First-principles data

| compound | case | method | remark | Hirshfeld magnetic moment of Pd [μ_B] | total magnetisation [μ_B] |
|---|---|---|---|---|---|
| one palladium atom on a free-standing graphene sheet with a four-atom vacancy (a carbon atom and its three bonded neighbours removed) | at its adsorption site | r²SCAN+rVV10 | the spin state depends on the k-mesh | 0.00 | 0 |